| formula | symmetry | theory | remark | InGa3As2P2–InAl3As2P2 mixing energy (Pmm2 endmembers as reference) [meV atom⁻¹] |
|---|---|---|---|---|
| ordered In0.25Al0.25Ga0.5As0.5P0.5 | Pm | r2SCAN0 | doubtful: it includes the strain energy of another functional's geometry | -0.263 |